| Compound | Symmetry | Case | Theory | Remark | Result |
|---|---|---|---|---|---|
| *MoCl4 → *MoCl3 + *Cl on CO*-precovered Mo(110), 10.7 CO* nm⁻² | - | lateral cell area: 1.12 nm² | rev-vdW-DF2 | this method missed its lab check on clean surfaces' barriers; the saddle has no imaginary mode on a rigid slab | apparent activation energy relative to the gas-phase reactant -0.99 eV |
| GaN | - | cadmium replacing gallium neighboring aluminum replacing gallium (Cd_Ga–Al_Ga), net charge 0, electron spin 1/2, roughly Cs local symmetry | PBEsol on HSE06 geometries | - | total spin population on the Al atoms 0.00 electrons; total spin population on the Cd atoms 0.03 electrons; total spin population on the Ga atoms 0.01 electrons; total spin population on the N atoms 0.96 electrons |
| clean W(110) | - | F atom (bonded to 2 W of the surface; one of 3 alike) of the adsorbed product of the step WF4* → WF3* + F* (earlier: WF6 dissociates at its bond to F, then the fragment gives F to the face), at a coverage of 0.88/nm² | PBEsol ΔSCF on r2SCAN+rVV10 geometries | its lab check passed, but had no case like this; the product may have lower forms | F 1s BE (vs. EF, one-point calibration to experiment) 684.53 eV |
| IrAl3 | P6_3/mmc | freestanding [2-1-10]-oriented nanowire, 0.6 nm in diameter,, wire stoichiometry Al6Ir2, 8 atoms in the 1D unit cell, temperature 300 K, axial current flow | DFT-r2SCAN | not checked against measurements | ballistic conductance Gb with EF shifted by -0.2 eV 2.95 G₀; ballistic conductance Gb with EF shifted by -0.1 eV 2.99 G₀; ballistic conductance Gb with EF shifted by +0.1 eV 3.00 G₀; ballistic conductance Gb with EF shifted by +0.2 eV 3.01 G₀ |
| Br in place of one Si atom 3.8 Å below the Co/Si-terminated CoSi2(110) surface | - | - | rev-vdW-DF2 | - | Br height above the topmost atoms of the clean surface -3.73 Å; off-center displacement of Br 0.12 Å; shortest Br–Co distance 2.37 Å; shortest Br–Si distance 2.75 Å; Bader charge on Br -0.30 e; greatest distance moved by a host atom 0.22 Å |
| baddeleyite-type HfO2 | - | lithium in an interstitial position neighboring calcium replacing hafnium (Li_i–Ca_Hf), charge -1, atom: O with 2 Hf at 1.99 to 2.07 Å, 1 Li at 2.04 Å and 1 Ca at 2.26 Å, 2.0 Å from the defect | PBEsol ΔSCF on r2SCAN geometries | such values missed their lab check | O 1s binding energy shift with respect to the corresponding site in the pristine bulk -0.61 eV; O 1s XPS chemical shift vs. the mean of all oxygen sites in the defect-free crystal -0.85 eV |
| 3C-SiC (F-43m) at a substitutional Mg doping level of 7.6×10²⁰/cm³ (1.56% of C sites) | - | non-SOC calculation, ordered array of charge-neutral dopants, undoped r2SCAN cell parameters, dopant point group 3m | HSE06 on r2SCAN geometries | not checked against measurements | theoretical bandgap of the undoped material 2.223 eV |
| hydroxylated wurtzite ZnO (0001) bearing 5.6 bridging OH/nm² | - | reaction O-H* + InCl3 → O-InCl2* + HCl (first ligand exchange), lateral cell size 1.08 nm² | r2SCAN+rVV10 | the polar slab has an unscreened field | highest occupied level of the slab relative to the vacuum level before the reaction -4.21 eV; pre-reaction slab LUMO (vs. vacuum) -2.68 eV; slab HOMO energy vs. vacuum after reaction (any gas-phase product removed) -5.86 eV; energy of the slab's lowest unoccupied state relative to the vacuum level after reaction and removal of any gas-phase product -4.29 eV |
| polar orthorhombic (Pca21) HfO2 with La on 6.25% of the cation sites and compensating vacancies on 1.56% of the O sites | - | (111) film at +2% biaxial strain, one quasi-random Hf30La2O63 cell, uniform polarization reversal with oxygen crossing the cation planes, through Pbcm | DFT-PBEsol | the same calculation in r2SCAN+rVV10 missed its lab check; real films switch at far lower fields | intrinsic coercive field from the maximum slope of the switching path, forward 19.2 MV/cm; intrinsic coercive field from the maximum slope of the switching path, backward 18.0 MV/cm |
| c-BN | - | lithium replacing boron (Li_B) | DD-RSH-CAM | - | shortest Li–N bond length, q = +1 1.77 Å; off-center displacement of Li (charge state +1) 0.10 Å; shortest Li–N bond length, q = 0 1.72 Å; off-center displacement of Li (charge state 0) 0.00 Å; shortest Li–N bond length, q = -1 1.71 Å; off-center displacement of Li (charge state -1) 0.05 Å |
| bare Pd(111) | - | ordered monolayer of the phosphonic acid C18H39O3P (R-PO(OH)2 → RPO3H* + ½ H2, R = octadecyl) | optB88-vdW on rev-vdW-DF2 geometries | not checked against measurements; r2SCAN+rVV10's magnetism here may be an artefact; a small difference, which magnifies errors; at one density or more, without spin, though the layer may be magnetic | ΔE_rxn per additional molecule for a coverage change from 3.81 to 4.36 nm⁻² (exothermic if negative) -2.6 eV; ΔE_rxn per additional molecule for a coverage change from 4.36 to 5.09 nm⁻² (exothermic if negative) -1.8 eV |
| gallium vacancy near the interface of SiO2 with the (1-100) surface of GaN | - | 0.6 Å into GaN from interface 2, local environment 3 N + 1 O | DFT-HSE06 | one site in one model; a metastable level; a nearby site is lower; a lower state of another sort isn't counted; not converged with the cell's size; this method missed its lab check | trap energy ET − EV for the -2/-3 transition, with respect to the GaN valence band 2.71 eV; conduction band minimum of GaN minus the (-2/-3) charge transition level 0.50 eV; Fermi level above the amorphous SiO2 VBM at which charge states -2 and -3 have equal formation energy 3.98 eV; separation between the amorphous SiO2 conduction-band edge and the -2/-3 trap level, EC − Et 3.49 eV |
| free-standing brookite TiO2(210) slab with 4 cation layers | - | hkl in the 9.2 × 5.4 × 5.1 Å cell setting, 7 H2O/73 Å² adsorbed on each face | one-shot HSE06 on r2SCAN+rVV10 orbitals and geometries | not checked against measurements; some molecules are loosely bound and turn easily; sensitive to the arrangement of H; the k-mesh can miss a band edge | IP (average of both sides) 7.50 eV |
| Al–F group in place of an Al–O• dangling bond near the interface of amorphous Al2O3 on monolayer WSe2 | - | 1.0 Å from interface 2 on the amorphous Al2O3 side | r2SCAN+rVV10 | one site in one model; a nearby site is lower; a lower state of another sort isn't counted; includes a wider rearrangement of the stack; the defect moves or rebonds away from this site; not checked against measurements | passivation reaction energy (negative if exothermic) exchanging atoms with F2 molecules and O2 molecules (Fermi level at mid-gap of monolayer WSe2) -2.42 eV |
| short-circuited asymmetric capacitor of tetragonal PbTiO3 (001) (P4mm) on SrRuO3(001) with SrO termination, topped by Au(001) | - | slab of 17 cation planes, TiO2-terminated, cubic perovskite SrRuO3 and fcc Au strained to fit the film, sharp single-domain model, P directed toward the bottom interface | RPBE on r2SCAN+rVV10 geometries | not checked against measurements; the top electrode is strained by up to 5.7%; sensitive to the k-mesh; carriers spilled into the film in r2SCAN+rVV10, so barriers and fields reflect a pinned band edge, not the interface | out-of-plane internal field E_int in the film (positive if parallel to the polarization) -3.5 MV/cm |
| the reaction Ru(hfac)2(CO)2* → Ru(hfac)2(CO)* + CO* on Ru(0001) precovered with 5.0 H per nm² | - | 1.59 nm² cell, hfac: hexafluoroacetylacetonate | harmonic transition-state theory on RPBE//rev-vdW-DF2 | the search may have missed a lower arrangement of the layer; any barrier to entering the layer is left out; may be too fast, as any rise to the separated fragments isn't counted | common logarithm of the reaction probability per surface collision from the gas phase at 300 °C, layer blocking not included -20.2 |